Calculated properties

SiGe5N8 (space group Pm) (-1.2% isotropic strain within the (001) plane) was studied in PBEsol, where its electron effective mass equals 0.29 m0.